At the r2SCAN+rVV10 level, Bi$_{3}$SbTe$_{6}$ in R$\bar{3}$m, rhombohedral shows a volume of 34 Å³ per atom.

According to r2SCAN, CaNb$_{4}$O$_{6}$ in P4/mmm, tetragonal has a density of 6.07 g/cm³, an energy above competing phases of 94 meV/atom, a cohesive energy of 6.65 eV/atom and a states at Fermi level of 0.20 per eV per atom.

At the r2SCAN+U level, infinite-layer CaCuO$_{2}$ shows a volume of 12 Å³ per atom.

At the r2SCAN+rVV10 level, a (111)-oriented surface of NaSrP in P4/nmm, tetragonal shows a surface energy of 0.7 J/m².

At the r2SCAN+DMFT at 600 K with U = 4.5 eV, paramagnetic level, ZnMo$_{2}$O$_{4}$ in Fd$\bar{3}$m, cubic (u: 4.5, double counting: following, bands: r2scan, kelvin: 600) shows a paramagnet's largest lasting local moment along one axis by DMFT of 2.54 μB and a largest instantaneous local moment along one axis by DMFT of 2.76 μB.

According to r2SCAN, CaZn$_{2}$CoTe$_{4}$ in Pmn2$_{1}$, orthorhombic has a density of 5.29 g/cm³, an energy above competing phases of 54 meV/atom and a cohesive energy of 3.10 eV/atom.

According to r2SCAN, TaMn in I4$_{1}$/amd, tetragonal has a net magnetic moment of 0.0 μB per atom.

According to r2SCAN, a (01$\bar{1}$1)-oriented surface of Hf$_{2}$Nb$_{2}$Mn$_{6}$GaAl in P3m1, trigonal has a surface energy of 2.3 J/m².